According to r2SCAN+rVV10, Ar(100) (Fm-3m)/Ag2ZnSnS4(001) (I-42m) has a work of separation (WoS) of 0.158 J m⁻², a minimum atom–atom distance between film and substrate of 3.31 Å and an interface dipole potential step ΔV of -0.257 eV. According to r2SCAN+rVV10 with HSE06 band edges, P6/mmm ScB2(0001) on 4H SiC(0001)A, fit 2 (remark: this method failed a lab check: a barrier's change between two metals on one substrate) has a barrier height ΦBn of 1.69 eV and a barrier height ΦBp of 1.45 eV. At the r2SCAN+rVV10 with HSE06 band edges level, Fm-3m RbF(100) on Fm-3m Na2S(111), fit 2 shows a VBO (RbF relative to Na2S) of -3.70 eV and a CBO (RbF relative to Na2S) of 0.457 eV. At the r2SCAN+rVV10 level, Fd-3m MgCu2(100) on Fm-3m NaF(100) shows a minimum atom–atom distance between film and substrate of 2.01 Å and an interface dipole potential step ΔV of 1.94 eV. At the r2SCAN+rVV10 level, ScCuSn (P6_3mc, #186) shows a B0 of 96 GPa. At the r2SCAN+rVV10 with HSE06 band edges level, P42/mnm SnO2(110) on C2/m HgCdO2(100) shows a VBO (SnO2 relative to HgCdO2) of -1.81 eV and a CBO (SnO2 relative to HgCdO2) of -0.808 eV. At the r2SCAN+rVV10 with HSE06 band edges level, P-3m1 MgCl2(0001) on Fddd Sc2S3(001) shows a VBO (MgCl2 relative to Sc2S3) of -3.47 eV and a CBO (MgCl2 relative to Sc2S3) of 1.60 eV. At the r2SCAN+rVV10 level, CaTiO3(010) (Pnma)/ZnGa2S4(100) (I-4) shows a work of separation (WoS) of 0.346 J m⁻², a minimum atom–atom distance between film and substrate of 2.85 Å and an interface dipole potential step ΔV of -0.527 eV. According to DFT-r2SCAN, Y3Pa4C10 (C2/m, #12) has a ρ of 8.47 g/cm³, an E_compound − E_competing phases of 65 meV atom⁻¹, a crystal binding energy relative to isolated atoms of 7.13 eV per atom and a density of states at the Fermi level of 0.48 per eV per atom. According to r2SCAN+rVV10, F-43m SiGe(110) on F-43m GaSb(110) has a work of separation (WoS) of 1.34 J m⁻² and a minimum atom–atom distance between film and substrate of 2.41 Å. At the r2SCAN+rVV10 level, LaPt2(100) (Fd-3m)/CaO(100) (Fm-3m) shows a minimum atom–atom distance between film and substrate of 2.40 Å and an interface dipole potential step ΔV of 2.22 eV. According to r2SCAN+rVV10, YCuSn (P6_3mc, #186) has a volume of 21.2 Å³ per atom. As measured, the interface of AlN with GaN has a conduction band offset of 1.45 eV (in size, (0001) face, AlN on GaN(0001), photoemission). At the HSE06 + SOC level, the GaN/AlN heterojunction, strained to Al0.625Ga0.375N (0001) shows a CBO (AlN relative to GaN) of 1.40 eV, a calculated band gap Eg of GaN of 3.29 eV and a calculated band gap Eg of AlN of 5.43 eV. At the DFT-r2SCAN level, a Pt3Nb/amorphous Al2O3 gate stack (remark: a learned potential made the glass) shows an electrode work function (WF) after interface cleavage of 4.68 eV and a work of adhesion Wad for rigid separation of 1.80 J m⁻². At the HSE06 + SOC level, the CdSe/InAlAs (50% In) heterojunction, strained to CdS0.5625Se0.4375 (110) shows a VBO (CdSe relative to In0.5Al0.5As) of -0.583 eV, a calculated band gap Eg of CdSe of 1.35 eV and a calculated band gap Eg of In0.5Al0.5As of 1.18 eV. At the r2SCAN+rVV10 with HSE06 band edges level, a Ru(0001) (P6_3/mmc) contact to Pb2OClF(001) (Cmme) (remark: this method failed a lab check: a barrier's change between two metals on one substrate) shows a barrier height ΦBn of 0.921 eV and a barrier height ΦBp of 2.42 eV. According to r2SCAN+rVV10, P2/c GdTaO4(010) on I41/a SrWO4(112) has a work of separation (WoS) of 1.13 J m⁻², a minimum atom–atom distance between film and substrate of 2.32 Å and an interface dipole potential step ΔV of 0.303 eV. At the DFT-r2SCAN level, 4H-SiC covered by amorphous Ba0.6Si0.4O1.02N0.25 (remark: a learned potential made the glass) shows an insulator mass density ρ of 4.46 g/cm³ and a high-frequency dielectric constant of the insulator of 3.21. At the r2SCAN+rVV10 with HSE06 band edges level, the Li2S(111) (Fm-3m)/Si(111) (Fd-3m) interface shows a VBO (Li2S relative to Si) of -0.929 eV and a CBO (Li2S relative to Si) of 2.28 eV. At the r2SCAN+rVV10 with HSE06 band edges level, the GaP(110) (F-43m)/GdTaO4(001) (P2/c) interface (remark: 4f levels left out) shows a VBO (GaP relative to GdTaO4) of 3.46 eV and a CBO (GaP relative to GdTaO4) of 0.0723 eV. In the lab, the interface of Ge with CdS shows a valence band offset of 1.75 eV (Ge's edge is the higher). According to HSE06 + SOC, the Ge/CdS heterojunction, strained to In0.3125Ga0.6875As (110) has a VBO (Ge relative to CdS) of 1.96 eV, a calculated band gap Eg of Ge of 0.218 eV and a calculated band gap Eg of CdS of 2.10 eV. At the r2SCAN+rVV10 with HSE06 band edges level, the MgBr2(0001) (P-3m1)/La2O3(0001) (P-3m1) interface, lattice match 2 shows a VBO (MgBr2 relative to La2O3) of -1.86 eV and a CBO (MgBr2 relative to La2O3) of -1.67 eV. According to r2SCAN+rVV10, NiAl(110) (Pm-3m)/Fe3Al(110) (Fm-3m) has a work of separation (WoS) of 4.27 J m⁻², a minimum atom–atom distance between film and substrate of 2.49 Å and a Φ(NiAl) − Φ(Fe3Al) of 0.0688 eV. At the r2SCAN+rVV10 level, Ag(100) (Fm-3m)/ZrO2(110) (P2_1/c) shows a minimum atom–atom distance between film and substrate of 2.39 Å and an interface dipole potential step ΔV of 0.728 eV.